DFT results

r2SCAN+rVV10 run on CoFeMoO6 (P-421m) finished: volume = 10 A^3/atom
r2SCAN run on NaPrPt₂ (Fm-3m, No. 225) finished: formation energy = -0.7 eV per atom
PBE run on Y₂Co₃ (Cmce, No. 64) finished: maximum local moment m_max = 1.41 Bohr magnetons, saturation magnetisation μ_0M_s = 0.00 T, absolute spin polarisation at the Fermi level = 0.0 %, energy gain of the FM state over the most stable alternative spin configuration = -7 meV per magnetic atom
r2SCAN run on Cs2Rh2F13 (P-1) finished: computed energy band gap = 0.3 eV
r2SCAN+rVV10 run on manganese diantimonide (I2₁2₁2₁, No. 24) finished: magnetization M = 0.0 μB/atom
r2SCANh run on lithium potassium molybdate (P6₃, No. 173) finished: computed direct band gap = 5.92 eV, mass per unit volume = 2.86 g/cm³, E_compound − E_competing phases = 13 meV per atom
r2SCAN run on Cs₂CoF₅ (I4mm, No. 107) finished: volume = 22 A^3/atom
HSE06 run on Hg₃Au₂S₄ (Pban, No. 50) finished: computed energy band gap = 2.4 eV
r2SCAN run on LiNiFeO₄ (P2/m, No. 10) finished: formation energy = -1.5 eV per atom
HSE06 run on strontium hydride chloride (P4/nmm, No. 129) finished: computed energy band gap = 5.0 eV
r2SCAN run on LiMn3Se4 (I-42m) finished: mass per unit volume = 4.19 g/cm³, E_compound − E_competing phases = 53 meV per atom, atomisation energy per atom = 3.60 eV per atom, DOS at EF = 0.26 per eV per atom
r2SCAN+U run on K₂CrVCl₆ (I4/m, No. 87) finished: formation energy = -1.8 eV per atom